Computed values

tetragonal In7Ba2Ge [P-4m2, No. 115] by DFT (r2SCAN) → average Bader volume of Ba 30.2 Å³, average Bader volume of In 29.7 Å³, average Bader volume of Ge 28.8 Å³
rhombohedral ZnNi2Ba2 [R-3m, No. 166] by r2SCAN+rVV10 → average Bader volume of Ba 42.9 Å³, average Bader volume of Ni 17.7 Å³, average Bader volume of Zn 17.7 Å³
Ni3ZnGa2 [P4/mmm] by DFT (r2SCAN) → average Bader volume of Ni 12.0 Å³, average Bader volume of Zn 11.4 Å³, average Bader volume of Ga 11.7 Å³
orthorhombic WNb14Ge [Cmmm, No. 65] by DFT (r2SCAN) → average Bader volume of Nb 17.3 Å³, average Bader volume of W 20.6 Å³, average Bader volume of Ge 19.5 Å³
orthorhombic Ga6Co6Zr [Immm, No. 71] by DFT (r2SCAN) → average Bader volume of Zr 14.2 Å³, average Bader volume of Co 12.3 Å³, average Bader volume of Ga 14.3 Å³
C16H12BClN2 [P21] by r2SCAN+rVV10 → average Bader volume of C 10.7 Å³, average Bader volume of H 6.3 Å³, average Bader volume of B 2.3 Å³, average Bader volume of N 14.7 Å³, average Bader volume of Cl 29.4 Å³
orthorhombic Zr3Sc5 [Pmm2, No. 25] by DFT (r2SCAN) → average Bader volume of Sc 19.8 Å³, average Bader volume of Zr 30.4 Å³
B27-TiB by DFT (r2SCAN) → average Bader volume of Ti 9.7 Å³, average Bader volume of B 11.5 Å³
orthorhombic Al3NiSr [Pnma, No. 62] by DFT (r2SCAN) → average Bader volume of Sr 19.1 Å³, average Bader volume of Ni 28.0 Å³, average Bader volume of Al 16.0 Å³
orthorhombic CuNi3 [Pnma, No. 62] by DFT (r2SCAN) → average Bader volume of Ni 10.8 Å³, average Bader volume of Cu 10.6 Å³
orthorhombic IrY3B7 [Cmcm, No. 63] by DFT (r2SCAN) → average Bader volume of Y 13.7 Å³, average Bader volume of Ir 16.3 Å³, average Bader volume of B 10.2 Å³
orthorhombic MnCuKSe2S [Cmcm, No. 63] by DFT (r2SCAN) → average Bader volume of K 20.4 Å³, average Bader volume of Cu 12.7 Å³, average Bader volume of Mn 10.8 Å³, average Bader volume of Se 31.0 Å³, average Bader volume of S 24.1 Å³